DFT results

With BLYP, we obtain for the Ti-Cu-Rh-Pt compound Ti6CuRhPt4 (I4/mmm) (remark: doubtful: it includes the strain energy of another functional's geometry) an excess enthalpy over a mechanical mixture of P4/mmm Ti3RhPt2 and P4/mmm Ti3CuPt2 of -5.513 meV atom⁻¹.